First-principles data

DFT-r2SCAN gives Y5Ge3 (P63/mcm, hexagonal) a mean Bader charge (Y) of 1.44 e and a mean Bader charge (Ge) of -2.27 e.

DFT-r2SCAN gives Y2Pt4GaSn3 (P-4m2) a mean Bader charge (Y) of 1.81 e, a mean Bader charge (Pt) of -1.39 e, a mean Bader charge (Ga) of 0.44 e and a mean Bader charge (Sn) of 0.50 e.

r2SCAN+rVV10 predicts that Na2BeGeTe4 (I-4, tetragonal) has a mean Bader charge (Na) of 0.85 e, a mean Bader charge (Be) of 1.55 e, a mean Bader charge (Ge) of 0.45 e and a mean Bader charge (Te) of -0.93 e.

DFT-r2SCAN predicts that Pd2Hg5 (P4/mbm, tetragonal) has a mean Bader charge (Pd) of -0.09 e and a mean Bader charge (Hg) of 0.04 e.